Task: estimate the r²SCAN result for a sheet of Ag₂WSe₄ in I4̄2m (1 monolayer).
Answer: electron affinity 3.98 eV